formula & functional & height of Rh above the clean surface's top atoms [Å] & displacement of Rh from the lattice site [Å] & distance from Rh to the nearest Mo [Å] & Bader charge of Rh [e] & largest displacement of a host atom [Å] \\
\hline
Rh_Mo in the first atomic plane of stepped Mo(321) & rev-vdW-DF2 & -0.05 & 0.06 & 2.55 & -0.81 & 0.07 \\